PF3 on Ru/Si-terminated RuSi(110) (CsCl prototype) by rev-vdW-DF2 (remark: this method missed its lab check on binding energies) → harmonic-oscillator adsorption free energy at 10 Pa, 200 °C -0.27 eV, harmonic-oscillator adsorption free energy at 10 Pa, 300 °C -0.02 eV, harmonic-oscillator adsorption free energy at 10 Pa, 400 °C 0.22 eV
CH3CH2CH2CH3_ads on molybdenum (110) by rev-vdW-DF2 (remark: this method missed its lab check on binding energies) → harmonic-oscillator adsorption free energy at 10 Pa, 200 °C 0.62 eV, harmonic-oscillator adsorption free energy at 10 Pa, 300 °C 0.85 eV, harmonic-oscillator adsorption free energy at 10 Pa, 400 °C 1.07 eV
CH3CCH on the γ-TiAl(110) surface terminated by Al by rev-vdW-DF2 (remark: this method missed its lab check on binding energies) → harmonic-oscillator adsorption free energy at 10 Pa, 200 °C -1.18 eV, harmonic-oscillator adsorption free energy at 10 Pa, 300 °C -0.92 eV, harmonic-oscillator adsorption free energy at 10 Pa, 400 °C -0.65 eV
Mo((CH3)3CN)2(N(CH3)2)2 adsorbed on Mo/Si-terminated tetragonal MoSi2(110) by rev-vdW-DF2 (remark: this method missed its lab check on binding energies) → harmonic-oscillator adsorption free energy at 10 Pa, 200 °C -1.23 eV, harmonic-oscillator adsorption free energy at 10 Pa, 300 °C -0.82 eV, harmonic-oscillator adsorption free energy at 10 Pa, 400 °C -0.41 eV
HI(ads) on Al3Ti(110) with Al termination by rev-vdW-DF2 (remark: this method missed its lab check on binding energies; some starts fell apart, so it may be short-lived) → harmonic-oscillator adsorption free energy at 10 Pa, 200 °C 0.73 eV, harmonic-oscillator adsorption free energy at 10 Pa, 300 °C 0.93 eV, harmonic-oscillator adsorption free energy at 10 Pa, 400 °C 1.14 eV
MeCpH adsorbed on Ru(0001), MeCpH: 1-methylcyclopentadiene by r2SCAN+rVV10//rev-vdW-DF2 (remark: the same calculation in rev-vdW-DF2 missed its lab check on binding energies) → harmonic-oscillator adsorption free energy at 10 Pa, 200 °C -1.40 eV, harmonic-oscillator adsorption free energy at 10 Pa, 300 °C -1.11 eV, harmonic-oscillator adsorption free energy at 10 Pa, 400 °C -0.82 eV
Ti(CH3CH(CH3)O)4 adsorbed on Si-terminated C54-TiSi2(111) by rev-vdW-DF2 (remark: this method missed its lab check on binding energies) → harmonic-oscillator adsorption free energy at 10 Pa, 200 °C -0.10 eV, harmonic-oscillator adsorption free energy at 10 Pa, 300 °C 0.25 eV, harmonic-oscillator adsorption free energy at 10 Pa, 400 °C 0.60 eV